First-principles data

DFT (PBEsol) gives ordered Ta1.5Nb1.5Ge (No. 155) (+1.5% uniaxial strain along [0001]) a density of states within about 0.2 eV of the Fermi level of 1.204 states/eV per atom, an energy relative to the unstrained cell of 1.729 meV/atom and a uniaxial stress, positive in tension of 2.397 GPa.
r2SCAN+rVV10 gives SnCoF6 (No. 225) (remark: doubtful: the run may have ended in a false, metastable or unconverged electronic or spin state) a density of states within about 0.2 eV of the Fermi level of 1.033 states/eV per atom.
DFT (PBEsol) predicts that Sn2Cu3Ni2Co (No. 6) has a density of states within about 0.2 eV of the Fermi level of 0.601 states/eV per atom.
r2SCAN meta-GGA gives ZrRuN2 (P3m1) (at 10 GPa) a density of states within about 0.2 eV of the Fermi level of 0.387 states/eV per atom.
DFT (PBE) gives CuAl2 (No. 123) a density of states within about 0.2 eV of the Fermi level of 0.287 states/eV per atom and a mean Fermi velocity of 10.81 10⁵ m/s.
PBE+SOC predicts that TaTiGeSi3 (No. 5) has a density of states within about 0.2 eV of the Fermi level of 0.259 states/eV per atom.
DFT-LDA gives Pd3CoGe2Si2 (No. 6) (at 6 GPa) a density of states within about 0.2 eV of the Fermi level of 0.277 states/eV per atom.
DFT (PBEsol) predicts that Hf2ZrTi2N5 (I4/mmm) (-0.75% biaxial strain in the (001) plane) has a density of states within about 0.2 eV of the Fermi level of 0.381 states/eV per atom, an energy relative to the unstrained cell of 2.730 meV/atom and a mean in-plane stress, positive in tension of -5.415 GPa.